Calculated properties

formula  case  theory  remark  isotropic ³³S hyperfine constant [MHz]  dipolar part T of the ³³S hyperfine tensor (A∥ = A_iso + 2T) [MHz]
α-quartz SiO2  S_O–B_Si, charge +2, spin 1/2, about C1 symmetry, nucleus: S with 1 O at 1.58 Å and 1 Si at 2.36 Å, part of the defect and with the most spin  PBEsol on HSE06 geometries  the isotropic part lacks core polarization  20.7  73.2